Relaxed structures from a DFT study of an adlayer of CO on Al/Cu-terminated η2-CuAl(001) (axes b < c < a)

They can include metastable forms and reference structures, such as a clean host or a free molecule. Learned potentials proposed many of the starting structures, and made any amorphous part.

A slab (Al60CCu55O), relaxed in rev-vdW-DF2 with the first 80 atoms held:
117
Lattice="11.861 0 0 -5.7262 10.3872 0 0 0 30" pbc="T T F"
Al 3.222 1.439 6
Cu 5.719 1.651 6.026
Al -0.295 3.516 6
Cu 2.202 3.728 6.026
Al 8.048 5.594 6
Cu -1.315 5.806 6.026
Al 4.531 7.671 6
Cu 7.028 7.883 6.026
Al 1.013 9.749 6
Cu 3.511 9.961 6.026
Al 8.217 1.863 6.053
Al 4.699 3.94 6.053
Al 1.182 6.018 6.053
Al -2.335 8.095 6.053
Al 6.008 10.173 6.053
Cu 1.074 1.818 7.314
Cu 9.417 3.895 7.314
Cu 5.9 5.973 7.314
Cu 2.382 8.05 7.314
Cu -1.135 10.128 7.314
Cu 10.333 1.429 7.399
Cu 6.815 3.507 7.399
Cu 3.298 5.584 7.399
Cu -0.219 7.662 7.399
Cu -3.737 9.739 7.399
Al 5.745 1.694 8.638
Al 2.228 3.772 8.638
Al -1.29 5.849 8.638
Al 7.054 7.926 8.638
Al 3.536 10.004 8.638
Al 2.954 0.985 8.86
Al -0.563 3.063 8.86
Al 7.78 5.14 8.86
Al 4.263 7.217 8.86
Al 0.745 9.295 8.86
Al 0.163 0.276 9.083
Al 8.507 2.353 9.083
Al 4.989 4.431 9.083
Al 1.472 6.508 9.083
Al -2.046 8.586 9.083
Cu 7.436 0.541 10.321
Cu 3.919 2.618 10.321
Cu 0.401 4.696 10.321
Cu -3.116 6.773 10.321
Cu 5.227 8.851 10.321
Cu 4.834 0.152 10.406
Cu 1.317 2.229 10.406
Cu -2.201 4.307 10.406
Cu 6.143 6.384 10.406
Cu 2.625 8.462 10.406
Al 9.552 0.107 11.668
Cu 0.189 0.319 11.694
Al 2.686 0.531 11.72
Al 6.035 2.185 11.668
Cu 8.532 2.397 11.694
Al -0.832 2.608 11.72
Al 2.517 4.262 11.668
Cu 5.015 4.474 11.694
Al 7.512 4.686 11.72
Al -1 6.34 11.668
Cu 1.497 6.551 11.694
Al 3.995 6.763 11.72
Al -4.518 8.417 11.668
Cu -2.02 8.629 11.694
Al 0.477 8.841 11.72
Cu 7.404 0.486 12.982
Cu 3.886 2.564 12.982
Cu 0.369 4.641 12.982
Cu -3.148 6.718 12.982
Cu 5.195 8.796 12.982
Cu 4.802 0.097 13.067
Cu 1.284 2.175 13.067
Cu -2.233 4.252 13.067
Cu 6.111 6.33 13.067
Cu 2.593 8.407 13.067
Al 0.214 0.362 14.305
Al 8.557 2.44 14.305
Al 5.04 4.517 14.305
Al 1.523 6.595 14.305
Al -1.995 8.672 14.305
Al 5.794 1.753 14.525
Al 2.278 3.848 14.514
Al -1.247 5.93 14.514
Al 7.082 7.998 14.525
Al 3.577 10.073 14.535
Al 2.983 1.046 14.758
Al 7.819 5.195 14.758
Al 4.291 7.272 14.762
Al 0.78 9.346 14.762
Al -0.513 3.149 14.855
Cu 10.261 1.307 16.074
Cu 6.724 3.376 16.056
Cu 3.213 5.448 16.079
Cu -0.297 7.521 16.078
Cu -3.807 9.596 16.056
Cu 7.7 0.98 16.191
Cu 4.194 3.05 16.154
Cu 0.648 5.114 16.205
Cu -2.872 7.223 16.154
Cu 5.484 9.294 16.191
Al 0.613 0.983 17.087
Al 8.908 3.089 17.086
Al 5.415 5.153 17.126
Al 1.891 7.219 17.146
Al -1.619 9.307 17.126
Cu 3.052 1.146 17.267
Al 5.522 1.309 17.308
Al 2.047 3.389 17.277
Cu 7.873 5.304 17.267
Al -1.538 5.506 17.277
Cu 4.354 7.377 17.27
Al 6.824 7.545 17.308
Cu 0.84 9.452 17.27
Al 3.31 9.621 17.319
Cu -0.478 3.208 17.508
C -0.539 3.111 19.364
O -0.571 3.065 20.513

A slab (Al60CCu55O), relaxed in rev-vdW-DF2 with the first 80 atoms held:
117
Lattice="11.861 0 0 -5.7262 10.3872 0 0 0 30" pbc="T T F"
Al 3.222 1.439 6
Cu 5.719 1.651 6.026
Al -0.295 3.516 6
Cu 2.202 3.728 6.026
Al 8.048 5.594 6
Cu -1.315 5.806 6.026
Al 4.531 7.671 6
Cu 7.028 7.883 6.026
Al 1.013 9.749 6
Cu 3.511 9.961 6.026
Al 8.217 1.863 6.053
Al 4.699 3.94 6.053
Al 1.182 6.018 6.053
Al -2.335 8.095 6.053
Al 6.008 10.173 6.053
Cu 1.074 1.818 7.314
Cu 9.417 3.895 7.314
Cu 5.9 5.973 7.314
Cu 2.382 8.05 7.314
Cu -1.135 10.128 7.314
Cu 10.333 1.429 7.399
Cu 6.815 3.507 7.399
Cu 3.298 5.584 7.399
Cu -0.219 7.662 7.399
Cu -3.737 9.739 7.399
Al 5.745 1.694 8.638
Al 2.228 3.772 8.638
Al -1.29 5.849 8.638
Al 7.054 7.926 8.638
Al 3.536 10.004 8.638
Al 2.954 0.985 8.86
Al -0.563 3.063 8.86
Al 7.78 5.14 8.86
Al 4.263 7.217 8.86
Al 0.745 9.295 8.86
Al 0.163 0.276 9.083
Al 8.507 2.353 9.083
Al 4.989 4.431 9.083
Al 1.472 6.508 9.083
Al -2.046 8.586 9.083
Cu 7.436 0.541 10.321
Cu 3.919 2.618 10.321
Cu 0.401 4.696 10.321
Cu -3.116 6.773 10.321
Cu 5.227 8.851 10.321
Cu 4.834 0.152 10.406
Cu 1.317 2.229 10.406
Cu -2.201 4.307 10.406
Cu 6.143 6.384 10.406
Cu 2.625 8.462 10.406
Al 9.552 0.107 11.668
Cu 0.189 0.319 11.694
Al 2.686 0.531 11.72
Al 6.035 2.185 11.668
Cu 8.532 2.397 11.694
Al -0.832 2.608 11.72
Al 2.517 4.262 11.668
Cu 5.015 4.474 11.694
Al 7.512 4.686 11.72
Al -1 6.34 11.668
Cu 1.497 6.551 11.694
Al 3.995 6.763 11.72
Al -4.518 8.417 11.668
Cu -2.02 8.629 11.694
Al 0.477 8.841 11.72
Cu 7.404 0.486 12.982
Cu 3.886 2.564 12.982
Cu 0.369 4.641 12.982
Cu -3.148 6.718 12.982
Cu 5.195 8.796 12.982
Cu 4.802 0.097 13.067
Cu 1.284 2.175 13.067
Cu -2.233 4.252 13.067
Cu 6.111 6.33 13.067
Cu 2.593 8.407 13.067
Al 0.214 0.362 14.305
Al 8.557 2.44 14.305
Al 5.04 4.517 14.305
Al 1.523 6.595 14.305
Al -1.995 8.672 14.305
Al 5.779 1.764 14.533
Al 2.269 3.842 14.525
Al -1.256 5.907 14.541
Al 7.095 7.997 14.525
Al 3.58 10.068 14.533
Al -0.525 3.108 14.749
Al 7.802 5.195 14.749
Al 2.98 1.039 14.758
Al 4.297 7.266 14.758
Al 0.777 9.349 14.763
Cu 7.689 0.969 16.145
Cu 10.236 1.305 16.076
Cu 6.753 3.362 16.076
Cu 3.215 5.447 16.072
Cu -0.3 7.525 16.071
Cu -3.817 9.6 16.072
Cu 4.179 3.059 16.183
Cu 0.653 5.137 16.179
Cu -2.852 7.206 16.179
Cu 5.487 9.291 16.183
Al 0.578 0.991 17.124
Al 5.416 5.139 17.124
Al 1.897 7.232 17.122
Al -1.617 9.308 17.122
Cu 3.045 1.144 17.263
Al 5.524 1.318 17.312
Al 8.886 2.997 17.314
Cu -0.475 3.213 17.253
Al 1.992 3.386 17.302
Cu 7.869 5.291 17.253
Al -1.543 5.42 17.304
Cu 4.358 7.374 17.263
Al 6.83 7.534 17.302
Cu 0.84 9.455 17.273
Al 3.314 9.628 17.312
C 8.571 2.461 19.228
O 8.446 2.249 20.351

A slab (Al60CCu55O), relaxed in rev-vdW-DF2 with the first 80 atoms held:
117
Lattice="11.861 0 0 -5.7262 10.3872 0 0 0 30" pbc="T T F"
Al 3.222 1.439 6
Cu 5.719 1.651 6.026
Al -0.295 3.516 6
Cu 2.202 3.728 6.026
Al 8.048 5.594 6
Cu -1.315 5.806 6.026
Al 4.531 7.671 6
Cu 7.028 7.883 6.026
Al 1.013 9.749 6
Cu 3.511 9.961 6.026
Al 8.217 1.863 6.053
Al 4.699 3.94 6.053
Al 1.182 6.018 6.053
Al -2.335 8.095 6.053
Al 6.008 10.173 6.053
Cu 1.074 1.818 7.314
Cu 9.417 3.895 7.314
Cu 5.9 5.973 7.314
Cu 2.382 8.05 7.314
Cu -1.135 10.128 7.314
Cu 10.333 1.429 7.399
Cu 6.815 3.507 7.399
Cu 3.298 5.584 7.399
Cu -0.219 7.662 7.399
Cu -3.737 9.739 7.399
Al 5.745 1.694 8.638
Al 2.228 3.772 8.638
Al -1.29 5.849 8.638
Al 7.054 7.926 8.638
Al 3.536 10.004 8.638
Al 2.954 0.985 8.86
Al -0.563 3.063 8.86
Al 7.78 5.14 8.86
Al 4.263 7.217 8.86
Al 0.745 9.295 8.86
Al 0.163 0.276 9.083
Al 8.507 2.353 9.083
Al 4.989 4.431 9.083
Al 1.472 6.508 9.083
Al -2.046 8.586 9.083
Cu 7.436 0.541 10.321
Cu 3.919 2.618 10.321
Cu 0.401 4.696 10.321
Cu -3.116 6.773 10.321
Cu 5.227 8.851 10.321
Cu 4.834 0.152 10.406
Cu 1.317 2.229 10.406
Cu -2.201 4.307 10.406
Cu 6.143 6.384 10.406
Cu 2.625 8.462 10.406
Al 9.552 0.107 11.668
Cu 0.189 0.319 11.694
Al 2.686 0.531 11.72
Al 6.035 2.185 11.668
Cu 8.532 2.397 11.694
Al -0.832 2.608 11.72
Al 2.517 4.262 11.668
Cu 5.015 4.474 11.694
Al 7.512 4.686 11.72
Al -1 6.34 11.668
Cu 1.497 6.551 11.694
Al 3.995 6.763 11.72
Al -4.518 8.417 11.668
Cu -2.02 8.629 11.694
Al 0.477 8.841 11.72
Cu 7.404 0.486 12.982
Cu 3.886 2.564 12.982
Cu 0.369 4.641 12.982
Cu -3.148 6.718 12.982
Cu 5.195 8.796 12.982
Cu 4.802 0.097 13.067
Cu 1.284 2.175 13.067
Cu -2.233 4.252 13.067
Cu 6.111 6.33 13.067
Cu 2.593 8.407 13.067
Al 0.214 0.362 14.305
Al 8.557 2.44 14.305
Al 5.04 4.517 14.305
Al 1.523 6.595 14.305
Al -1.995 8.672 14.305
Al 5.786 1.763 14.53
Al 2.268 3.839 14.536
Al -1.251 5.917 14.536
Al 7.094 7.996 14.53
Al 3.573 10.066 14.534
Al 4.31 7.246 14.743
Al 0.748 9.35 14.742
Al 2.982 1.039 14.757
Al -0.531 3.117 14.762
Al 7.814 5.19 14.757
Cu 10.25 1.29 16.067
Cu 6.734 3.372 16.071
Cu 3.212 5.453 16.075
Cu -0.293 7.523 16.075
Cu -3.815 9.602 16.071
Cu 7.702 0.973 16.171
Cu 4.181 3.059 16.184
Cu 0.662 5.138 16.188
Cu -2.857 7.215 16.184
Cu 5.477 9.292 16.171
Al 0.586 0.987 17.129
Al 8.925 3.067 17.129
Al 5.411 5.155 17.125
Al -1.615 9.305 17.125
Al 1.904 7.241 17.16
Cu 4.357 7.378 17.248
Cu 0.84 9.455 17.248
Cu 3.052 1.142 17.262
Al 5.533 1.309 17.315
Cu -0.471 3.219 17.27
Al 1.999 3.383 17.308
Cu 7.87 5.301 17.262
Al -1.52 5.461 17.308
Al 6.819 7.556 17.315
Al 3.329 9.654 17.398
C 3.684 10.262 19.273
O 9.564 0.14 20.382

A slab (Al60CCu55O), relaxed in rev-vdW-DF2 with the first 80 atoms held:
117
Lattice="11.861 0 0 -5.7262 10.3872 0 0 0 30" pbc="T T F"
Al 3.222 1.439 6
Cu 5.719 1.651 6.026
Al -0.295 3.516 6
Cu 2.202 3.728 6.026
Al 8.048 5.594 6
Cu -1.315 5.806 6.026
Al 4.531 7.671 6
Cu 7.028 7.883 6.026
Al 1.013 9.749 6
Cu 3.511 9.961 6.026
Al 8.217 1.863 6.053
Al 4.699 3.94 6.053
Al 1.182 6.018 6.053
Al -2.335 8.095 6.053
Al 6.008 10.173 6.053
Cu 1.074 1.818 7.314
Cu 9.417 3.895 7.314
Cu 5.9 5.973 7.314
Cu 2.382 8.05 7.314
Cu -1.135 10.128 7.314
Cu 10.333 1.429 7.399
Cu 6.815 3.507 7.399
Cu 3.298 5.584 7.399
Cu -0.219 7.662 7.399
Cu -3.737 9.739 7.399
Al 5.745 1.694 8.638
Al 2.228 3.772 8.638
Al -1.29 5.849 8.638
Al 7.054 7.926 8.638
Al 3.536 10.004 8.638
Al 2.954 0.985 8.86
Al -0.563 3.063 8.86
Al 7.78 5.14 8.86
Al 4.263 7.217 8.86
Al 0.745 9.295 8.86
Al 0.163 0.276 9.083
Al 8.507 2.353 9.083
Al 4.989 4.431 9.083
Al 1.472 6.508 9.083
Al -2.046 8.586 9.083
Cu 7.436 0.541 10.321
Cu 3.919 2.618 10.321
Cu 0.401 4.696 10.321
Cu -3.116 6.773 10.321
Cu 5.227 8.851 10.321
Cu 4.834 0.152 10.406
Cu 1.317 2.229 10.406
Cu -2.201 4.307 10.406
Cu 6.143 6.384 10.406
Cu 2.625 8.462 10.406
Al 9.552 0.107 11.668
Cu 0.189 0.319 11.694
Al 2.686 0.531 11.72
Al 6.035 2.185 11.668
Cu 8.532 2.397 11.694
Al -0.832 2.608 11.72
Al 2.517 4.262 11.668
Cu 5.015 4.474 11.694
Al 7.512 4.686 11.72
Al -1 6.34 11.668
Cu 1.497 6.551 11.694
Al 3.995 6.763 11.72
Al -4.518 8.417 11.668
Cu -2.02 8.629 11.694
Al 0.477 8.841 11.72
Cu 7.404 0.486 12.982
Cu 3.886 2.564 12.982
Cu 0.369 4.641 12.982
Cu -3.148 6.718 12.982
Cu 5.195 8.796 12.982
Cu 4.802 0.097 13.067
Cu 1.284 2.175 13.067
Cu -2.233 4.252 13.067
Cu 6.111 6.33 13.067
Cu 2.593 8.407 13.067
Al 0.214 0.362 14.305
Al 8.557 2.44 14.305
Al 5.04 4.517 14.305
Al 1.523 6.595 14.305
Al -1.995 8.672 14.305
Al 5.789 1.776 14.526
Al 2.27 3.84 14.541
Al -1.239 5.931 14.519
Al 7.144 7.918 14.557
Al 3.507 10.048 14.566
Al -0.521 3.136 14.738
Al 4.253 7.212 14.705
Al 2.987 1.048 14.771
Al 7.85 5.151 14.754
Al 0.75 9.373 14.78
Cu 10.255 1.322 15.941
Cu 5.454 9.165 15.858
Cu 6.71 3.375 16.087
Cu 3.201 5.459 16.085
Cu -0.298 7.535 16.082
Cu -3.859 9.627 16.053
Cu 4.143 3.051 16.22
Cu 0.642 5.116 16.181
Cu -2.842 7.237 16.221
Cu 7.725 0.992 16.261
Al 8.918 3.07 17.122
Al 5.412 5.208 17.119
Al -1.62 9.317 17.121
Cu -0.5 3.163 17.25
Al 1.857 7.218 17.163
Cu 2.94 1.098 17.3
Al 5.484 1.293 17.297
Al 1.929 3.316 17.289
Cu 7.848 5.325 17.266
Al -1.53 5.444 17.302
Cu 4.246 7.416 17.272
Cu 0.927 9.464 17.311
Al 0.328 0.762 17.425
Al 6.956 7.608 17.538
Al 3.518 9.788 17.517
C 5.451 8.74 18.024
O 5.227 10.053 18.522

A slab (Al60C5Cu55O5), relaxed in rev-vdW-DF2 with the first 80 atoms held:
125
Lattice="11.861 0 0 -5.7262 10.3872 0 0 0 30" pbc="T T F"
Al 3.222 1.439 6
Cu 5.719 1.651 6.026
Al -0.295 3.516 6
Cu 2.202 3.728 6.026
Al 8.048 5.594 6
Cu -1.315 5.806 6.026
Al 4.531 7.671 6
Cu 7.028 7.883 6.026
Al 1.013 9.749 6
Cu 3.511 9.961 6.026
Al 8.217 1.863 6.053
Al 4.699 3.94 6.053
Al 1.182 6.018 6.053
Al -2.335 8.095 6.053
Al 6.008 10.173 6.053
Cu 1.074 1.818 7.314
Cu 9.417 3.895 7.314
Cu 5.9 5.973 7.314
Cu 2.382 8.05 7.314
Cu -1.135 10.128 7.314
Cu 10.333 1.429 7.399
Cu 6.815 3.507 7.399
Cu 3.298 5.584 7.399
Cu -0.219 7.662 7.399
Cu -3.737 9.739 7.399
Al 5.745 1.694 8.638
Al 2.228 3.772 8.638
Al -1.29 5.849 8.638
Al 7.054 7.926 8.638
Al 3.536 10.004 8.638
Al 2.954 0.985 8.86
Al -0.563 3.063 8.86
Al 7.78 5.14 8.86
Al 4.263 7.217 8.86
Al 0.745 9.295 8.86
Al 0.163 0.276 9.083
Al 8.507 2.353 9.083
Al 4.989 4.431 9.083
Al 1.472 6.508 9.083
Al -2.046 8.586 9.083
Cu 7.436 0.541 10.321
Cu 3.919 2.618 10.321
Cu 0.401 4.696 10.321
Cu -3.116 6.773 10.321
Cu 5.227 8.851 10.321
Cu 4.834 0.152 10.406
Cu 1.317 2.229 10.406
Cu -2.201 4.307 10.406
Cu 6.143 6.384 10.406
Cu 2.625 8.462 10.406
Al 9.552 0.107 11.668
Cu 0.189 0.319 11.694
Al 2.686 0.531 11.72
Al 6.035 2.185 11.668
Cu 8.532 2.397 11.694
Al -0.832 2.608 11.72
Al 2.517 4.262 11.668
Cu 5.015 4.474 11.694
Al 7.512 4.686 11.72
Al -1 6.34 11.668
Cu 1.497 6.551 11.694
Al 3.995 6.763 11.72
Al -4.518 8.417 11.668
Cu -2.02 8.629 11.694
Al 0.477 8.841 11.72
Cu 7.404 0.486 12.982
Cu 3.886 2.564 12.982
Cu 0.369 4.641 12.982
Cu -3.148 6.718 12.982
Cu 5.195 8.796 12.982
Cu 4.802 0.097 13.067
Cu 1.284 2.175 13.067
Cu -2.233 4.252 13.067
Cu 6.111 6.33 13.067
Cu 2.593 8.407 13.067
Al 0.214 0.362 14.305
Al 8.557 2.44 14.305
Al 5.04 4.517 14.305
Al 1.523 6.595 14.305
Al -1.995 8.672 14.305
Al 5.794 1.758 14.515
Al 2.286 3.862 14.488
Al -1.242 5.947 14.488
Al 7.094 8.011 14.512
Al 3.567 10.058 14.526
Al 4.316 7.244 14.743
Al 0.76 9.322 14.72
Al 2.965 1.077 14.829
Al -0.516 3.163 14.848
Al 7.841 5.224 14.855
Cu 10.255 1.299 16.027
Cu 6.717 3.385 16.049
Cu 7.691 0.948 16.126
Cu 3.192 5.457 16.064
Cu -0.293 7.51 16.067
Cu -3.788 9.599 16.067
Cu 4.183 3.004 16.178
Cu 0.645 5.109 16.164
Cu -2.896 7.199 16.2
Cu 5.453 9.29 16.154
Al 0.566 0.954 17.074
Al 8.89 3.004 17.09
Al 5.356 5.13 17.133
Al -1.591 9.282 17.135
Al 2.026 3.416 17.233
Al -1.516 5.471 17.212
Al 1.89 7.232 17.177
Cu 0.837 9.448 17.222
Cu 4.345 7.372 17.255
Al 6.785 7.574 17.286
Al 5.593 1.34 17.388
Al 3.321 9.659 17.403
Cu 3.03 1.124 17.498
Cu -0.487 3.187 17.51
Cu 7.854 5.257 17.508
C 9.313 0.048 19.234
C 6.115 1.92 19.237
C 2.904 1.081 19.353
C -0.524 3.112 19.369
C 7.84 5.154 19.367
O 9.358 0.445 20.314
O 6.442 2.136 20.32
O 2.812 1.085 20.501
O -0.525 3.092 20.52
O 7.878 5.092 20.515

A slab (Al60C5Cu55O5), relaxed in rev-vdW-DF2 with the first 80 atoms held:
125
Lattice="11.861 0 0 -5.7262 10.3872 0 0 0 30" pbc="T T F"
Al 3.222 1.439 6
Cu 5.719 1.651 6.026
Al -0.295 3.516 6
Cu 2.202 3.728 6.026
Al 8.048 5.594 6
Cu -1.315 5.806 6.026
Al 4.531 7.671 6
Cu 7.028 7.883 6.026
Al 1.013 9.749 6
Cu 3.511 9.961 6.026
Al 8.217 1.863 6.053
Al 4.699 3.94 6.053
Al 1.182 6.018 6.053
Al -2.335 8.095 6.053
Al 6.008 10.173 6.053
Cu 1.074 1.818 7.314
Cu 9.417 3.895 7.314
Cu 5.9 5.973 7.314
Cu 2.382 8.05 7.314
Cu -1.135 10.128 7.314
Cu 10.333 1.429 7.399
Cu 6.815 3.507 7.399
Cu 3.298 5.584 7.399
Cu -0.219 7.662 7.399
Cu -3.737 9.739 7.399
Al 5.745 1.694 8.638
Al 2.228 3.772 8.638
Al -1.29 5.849 8.638
Al 7.054 7.926 8.638
Al 3.536 10.004 8.638
Al 2.954 0.985 8.86
Al -0.563 3.063 8.86
Al 7.78 5.14 8.86
Al 4.263 7.217 8.86
Al 0.745 9.295 8.86
Al 0.163 0.276 9.083
Al 8.507 2.353 9.083
Al 4.989 4.431 9.083
Al 1.472 6.508 9.083
Al -2.046 8.586 9.083
Cu 7.436 0.541 10.321
Cu 3.919 2.618 10.321
Cu 0.401 4.696 10.321
Cu -3.116 6.773 10.321
Cu 5.227 8.851 10.321
Cu 4.834 0.152 10.406
Cu 1.317 2.229 10.406
Cu -2.201 4.307 10.406
Cu 6.143 6.384 10.406
Cu 2.625 8.462 10.406
Al 9.552 0.107 11.668
Cu 0.189 0.319 11.694
Al 2.686 0.531 11.72
Al 6.035 2.185 11.668
Cu 8.532 2.397 11.694
Al -0.832 2.608 11.72
Al 2.517 4.262 11.668
Cu 5.015 4.474 11.694
Al 7.512 4.686 11.72
Al -1 6.34 11.668
Cu 1.497 6.551 11.694
Al 3.995 6.763 11.72
Al -4.518 8.417 11.668
Cu -2.02 8.629 11.694
Al 0.477 8.841 11.72
Cu 7.404 0.486 12.982
Cu 3.886 2.564 12.982
Cu 0.369 4.641 12.982
Cu -3.148 6.718 12.982
Cu 5.195 8.796 12.982
Cu 4.802 0.097 13.067
Cu 1.284 2.175 13.067
Cu -2.233 4.252 13.067
Cu 6.111 6.33 13.067
Cu 2.593 8.407 13.067
Al 0.214 0.362 14.305
Al 8.557 2.44 14.305
Al 5.04 4.517 14.305
Al 1.523 6.595 14.305
Al -1.995 8.672 14.305
Al 5.78 1.755 14.497
Al 2.269 3.853 14.509
Al -1.238 5.925 14.487
Al 7.096 8 14.494
Al 3.586 10.085 14.507
Al 2.974 1.034 14.745
Al 7.816 5.191 14.73
Al -0.526 3.127 14.826
Al 4.293 7.285 14.838
Al 0.779 9.332 14.754
Cu 6.727 3.363 16.017
Cu 7.66 0.951 16.086
Cu 10.258 1.29 16.097
Cu 4.161 3.014 16.097
Cu 3.228 5.436 16.092
Cu -2.876 7.186 16.118
Cu -0.322 7.509 16.059
Cu 5.453 9.225 16.15
Cu -3.833 9.591 16.052
Cu 0.631 5.082 16.194
Al 1.849 7.202 17.111
Al -1.641 9.288 17.13
Cu 7.847 5.255 17.238
Al -1.592 5.414 17.22
Al 6.829 7.473 17.235
Al 0.541 0.835 17.319
Cu 3.03 1.116 17.254
Al 5.517 1.318 17.287
Al 8.796 2.938 17.307
Al 2.01 3.331 17.258
Al 5.369 4.983 17.305
Cu 0.827 9.436 17.263
Al 3.286 9.662 17.278
Cu -0.509 3.16 17.475
Cu 4.326 7.327 17.484
C 0.197 0.093 19.16
C 8.26 2.398 19.179
C 5.165 4.268 19.181
C -0.521 3.173 19.334
C 4.267 7.34 19.342
O 6.176 10.141 20.249
O 8.019 2.233 20.292
O 5.143 3.967 20.291
O -0.511 3.199 20.486
O 4.24 7.365 20.492

A slab (Al60C5Cu55O5), relaxed in rev-vdW-DF2 with the first 80 atoms held:
125
Lattice="11.861 0 0 -5.7262 10.3872 0 0 0 30" pbc="T T F"
Al 3.222 1.439 6
Cu 5.719 1.651 6.026
Al -0.295 3.516 6
Cu 2.202 3.728 6.026
Al 8.048 5.594 6
Cu -1.315 5.806 6.026
Al 4.531 7.671 6
Cu 7.028 7.883 6.026
Al 1.013 9.749 6
Cu 3.511 9.961 6.026
Al 8.217 1.863 6.053
Al 4.699 3.94 6.053
Al 1.182 6.018 6.053
Al -2.335 8.095 6.053
Al 6.008 10.173 6.053
Cu 1.074 1.818 7.314
Cu 9.417 3.895 7.314
Cu 5.9 5.973 7.314
Cu 2.382 8.05 7.314
Cu -1.135 10.128 7.314
Cu 10.333 1.429 7.399
Cu 6.815 3.507 7.399
Cu 3.298 5.584 7.399
Cu -0.219 7.662 7.399
Cu -3.737 9.739 7.399
Al 5.745 1.694 8.638
Al 2.228 3.772 8.638
Al -1.29 5.849 8.638
Al 7.054 7.926 8.638
Al 3.536 10.004 8.638
Al 2.954 0.985 8.86
Al -0.563 3.063 8.86
Al 7.78 5.14 8.86
Al 4.263 7.217 8.86
Al 0.745 9.295 8.86
Al 0.163 0.276 9.083
Al 8.507 2.353 9.083
Al 4.989 4.431 9.083
Al 1.472 6.508 9.083
Al -2.046 8.586 9.083
Cu 7.436 0.541 10.321
Cu 3.919 2.618 10.321
Cu 0.401 4.696 10.321
Cu -3.116 6.773 10.321
Cu 5.227 8.851 10.321
Cu 4.834 0.152 10.406
Cu 1.317 2.229 10.406
Cu -2.201 4.307 10.406
Cu 6.143 6.384 10.406
Cu 2.625 8.462 10.406
Al 9.552 0.107 11.668
Cu 0.189 0.319 11.694
Al 2.686 0.531 11.72
Al 6.035 2.185 11.668
Cu 8.532 2.397 11.694
Al -0.832 2.608 11.72
Al 2.517 4.262 11.668
Cu 5.015 4.474 11.694
Al 7.512 4.686 11.72
Al -1 6.34 11.668
Cu 1.497 6.551 11.694
Al 3.995 6.763 11.72
Al -4.518 8.417 11.668
Cu -2.02 8.629 11.694
Al 0.477 8.841 11.72
Cu 7.404 0.486 12.982
Cu 3.886 2.564 12.982
Cu 0.369 4.641 12.982
Cu -3.148 6.718 12.982
Cu 5.195 8.796 12.982
Cu 4.802 0.097 13.067
Cu 1.284 2.175 13.067
Cu -2.233 4.252 13.067
Cu 6.111 6.33 13.067
Cu 2.593 8.407 13.067
Al 0.214 0.362 14.305
Al 8.557 2.44 14.305
Al 5.04 4.517 14.305
Al 1.523 6.595 14.305
Al -1.995 8.672 14.305
Al 5.794 1.778 14.491
Al 2.277 3.855 14.491
Al -1.241 5.933 14.49
Al 7.103 8.01 14.491
Al 3.586 10.087 14.49
Al 3.01 1.079 14.851
Al -0.508 3.157 14.851
Al 7.836 5.234 14.851
Al 4.318 7.312 14.851
Al 0.801 9.389 14.851
Cu 10.258 1.301 16.041
Cu 6.739 3.379 16.042
Cu 3.223 5.456 16.043
Cu -0.295 7.534 16.041
Cu -3.812 9.611 16.043
Cu 7.679 0.954 16.172
Cu 4.162 3.032 16.175
Cu 0.645 5.109 16.172
Cu -2.872 7.187 16.174
Cu 5.472 9.264 16.173
Al 0.57 0.966 17.077
Al 8.914 3.043 17.074
Al 5.396 5.121 17.08
Al 1.879 7.198 17.076
Al -1.638 9.275 17.078
Al 5.538 1.343 17.249
Al 2.02 3.421 17.25
Al -1.496 5.5 17.248
Al 6.846 7.575 17.25
Al 3.33 9.655 17.247
Cu 3.034 1.12 17.526
Cu -0.484 3.198 17.527
Cu 7.861 5.275 17.526
Cu 4.342 7.353 17.526
Cu 0.826 9.43 17.526
C 2.95 0.996 19.381
C -0.585 3.077 19.381
C 7.816 5.13 19.382
C 4.255 7.254 19.383
C 0.772 9.31 19.383
O 2.898 0.925 20.529
O -0.656 3.012 20.528
O 7.806 5.039 20.529
O 4.199 7.211 20.531
O 0.752 9.244 20.531
